When WGeSi (No. 63) is calculated with r2SCAN meta-GGA, the longest W–X distance (X = first-shell neighbor) is 2.717 Å. When Li4TaBiNb2O12 (No. 146) (-1.5% [0001] uniaxial strain) is calculated with DFT (PBEsol), the effective mass of electrons is 2.30 m0. When Pd2Au (No. 63) (P = 8 GPa) is calculated with r2SCAN meta-GGA, the theoretical band-gap energy is 0.00 eV. We ran MACE-MPA-0 (machine-learned potential) on FeRhPdAl (Pmmm) (remark: not the ground state) and found that its bulk modulus B is 186 GPa.